Simulation summary

Na₂V₃O₇ [P-3] (temperature: 300) was studied in Boltzmann equation in r²SCAN+U, where its mean width of the phonons, as a share of their frequency, in r2SCAN+U at 300 K equals 4.1 % and its share of the lattice thermal conductivity that is tunnelling between modes in r2SCAN+U at 300 K equals 43 %.

Cu₃Ta₇O₁₉ [P6₃/m] (temperature: 300) was studied in Boltzmann equation in r²SCAN+U, where its mean width of the phonons, as a share of their frequency, in r2SCAN+U at 300 K equals 20.2 %.

NaFePdO₄ [P2/m] (temperature: 300) was studied in Boltzmann equation in r²SCAN+U, where its mean width of the phonons, as a share of their frequency, in r2SCAN+U at 300 K equals 2.1 % and its share of the lattice thermal conductivity that is tunnelling between modes at 300 K by the Boltzmann equation in r2SCAN+U equals 2.18 %.

Within Boltzmann equation in r²SCAN+U, Ag2BiNi2V2O8(AsO4) [I41/acd] (temperature: 300) is found to have a mean width of the phonons, as a share of their frequency, in r2SCAN+U at 300 K of 5.3 % and a share of the lattice thermal conductivity that is tunnelling between modes in r2SCAN+U at 300 K of 67 %.